Computed values

* Ba3NbO6 (space group P1, triclinic): r²SCAN number of electrons in occupied 5p states per Ba atom 5.9, DOS-weighted average of E − E_VBM over occupied Ba 5p states -10.66 eV, number of electrons in occupied 4d states per Nb atom 2.6, DOS-weighted average of E − E_VBM over occupied Nb 4d states -2.98 eV, number of electrons in occupied 2p states per O atom 5.1, DOS-weighted average of E − E_VBM over occupied O 2p states -1.58 eV
* Hf4GeSe5 (space group C2/m, monoclinic): r²SCAN occupied Se 4p band center relative to the Fermi level -3.90 eV
* C12H18N4O2 (space group C2/c, monoclinic): r2SCAN+rVV10 shifted to the HSE06 gap n(0) 1.72, ε∞ 2.94, refractive index at a wavelength of 589 nm 1.75, Δn(λ → ∞) 0.227, birefringence at 589 nm 0.266, νd 28
* Cs2Bi2NpS6 (space group C2/m): r2SCAN+rVV10 effective mass of holes at 9° to the ab-plane normal 9.5 m_e, hole effective mass along the b axis 18 m_e
* Dy3Au3Sb4 (space group I-43d, cubic): r²SCAN stiffness matrix element C11 145 GPa, stiffness matrix element C12 60.4 GPa, stiffness matrix element C44 44.9 GPa
* LuZn12 (space group I4/mmm, tetragonal): r²SCAN reflectance at 450 nm 72 %, reflectance at 550 nm 66 %, reflectance at 633 nm 61 %, reflectance at 650 nm 60 %
* CaCo2Zn (space group R3m, rhombohedral): r²SCAN wavelength at the reflectance minimum 650 nm, reflectance at the local minimum of the reflection spectrum 47 %
* BiCdO2Br (space group P21/m): r2SCAN+rVV10 shifted to the HSE06 gap photon energy hν at the 1 per micron onset of direct absorption 3.91 eV, theoretical optical absorption onset relative to Eg 0.25 eV, photon energy hν at the 10 per micron onset of direct absorption 4.41 eV, direct optical absorption coefficient α at λ = 589 nm 0.00 per μm, ideal solar cell efficiency for a 0.5 μm thick absorber with direct absorption only 0.1 %
* Ca2BN2Cl (space group R-3m, rhombohedral): r2SCAN shifted to the HSE06 gap photon energy hν at the 1 per micron onset of direct absorption 5.24 eV, theoretical optical absorption onset relative to Eg 1.00 eV, photon energy hν at the 10 per micron onset of direct absorption 5.71 eV, direct optical absorption coefficient α at λ = 589 nm 0.00 per μm, ideal solar cell efficiency for a 0.5 μm thick absorber with direct absorption only 0.0 %
* Na4VO4 (space group P-1, triclinic): r2SCAN+U number of electrons in occupied 3d states per V atom 3.1, DOS-weighted average of E − E_VBM over occupied V 3d states -4.40 eV, number of electrons in occupied 2p states per O atom 5.1, DOS-weighted average of E − E_VBM over occupied O 2p states -4.34 eV
* Mg11Ir2 (space group I-43m, cubic): r²SCAN DOS at EF with SOC 0.42 per eV per atom, binding energy per atom relative to free atoms (SOC included) 2.66 eV/atom
* BaMgZn (space group P21/c, monoclinic): r²SCAN unscreened Drude plasma energy 2.19 eV, minimum principal-axis bare plasma energy ħω_p,min 1.96 eV, lowest-energy plasmon 9.23 eV, plasmonic quality factor −ε1/ε2 at 633 nm 0.78, absorptance averaged over the solar spectrum in the opaque limit 34 %, visible light transmission (VLT) through a 10 nm film 38 %
* Ag2Au (space group I4/mmm, tetragonal): r²SCAN DOS at EF with SOC 0.25 per eV per atom
* LaPt4CuGa2 (space group R-3m): r²SCAN avg. Bader charge (La) 1.67 e, avg. Bader charge (Pt) -0.89 e, avg. Bader charge (Cu) 0.38 e, avg. Bader charge (Ga) 0.76 e
* Na3U2HfN6 (space group C2/m): r²SCAN average Bader volume of Na 8.8 Å3, average Bader volume of U 15.9 Å3, average Bader volume of Hf 11.4 Å3, average Bader volume of N 16.6 Å3
* ZrRu5Al4 (space group P4/mmm, tetragonal): r²SCAN unscreened Drude plasma energy 5.74 eV, minimum principal-axis bare plasma energy ħω_p,min 4.32 eV, lowest-energy plasmon 22.36 eV, absorptance averaged over the solar spectrum in the opaque limit 41 %, visible light transmission (VLT) through a 10 nm film 35 %, hyperbolic bandwidth 0.00 eV